Calculated properties

r²SCAN run on diamond-cubic Ge (Fd-3m), interstitial Ta (remark: this charge state isn't settled) finished: Ta–Ge nearest-neighbour bond length for charge +2 = 2.49 Å